First-principles data

GeSiO4 (space group P63, No. 173), ordered P3 structure with 100% unlike-atom pairs by rigid-ion Morse (force field) (remark: doubtful) -> E − E(P321 ordering) -12.70 meV atom⁻¹